Simulation summary

Within GGA-PBEsol, tetragonal As4 La5 S1 (I4/m, tetragonal) is found to have a line resistivity at 8 nm linewidth and 300 K (square cross-section) of 53.2 μΩ·cm.

monoclinic Ir1 S5 Y6 (C2/m, monoclinic) was studied in GGA-PBEsol, where its line resistivity at 8 nm linewidth and 300 K (square cross-section) equals 91.1 μΩ·cm.

Within GGA-PBEsol, rhombohedral Hg1 Pb4 (R-3m, rhombohedral) is found to have a line resistivity at 8 nm linewidth and 300 K (square cross-section) of 29.2 μΩ·cm.

α-titanium aluminum carbide 312 was studied in GGA-PBEsol, where its line resistivity at 8 nm linewidth and 300 K (square cross-section) equals 22.9 μΩ·cm.

Within GGA-PBEsol, cubic C4 Hf1 Ta3 (Pm-3m, cubic) is found to have a line resistivity at 8 nm linewidth and 300 K (square cross-section) of 20.9 μΩ·cm.

rhombohedral As1 S1 Y2 (R-3m, rhombohedral) was studied in GGA-PBEsol, where its line resistivity at 8 nm linewidth and 300 K (square cross-section) equals 37.4 μΩ·cm.

Within GGA-PBEsol, monoclinic Ir1 Ni1 Th2 (P21/m, monoclinic) is found to have a line resistivity at 8 nm linewidth and 300 K (square cross-section) of 25.2 μΩ·cm.

rhombohedral In3 O6 Sn1 (R-3, rhombohedral) was studied in GGA-PBEsol, where its line resistivity at 8 nm linewidth and 300 K (square cross-section) equals 54.6 μΩ·cm.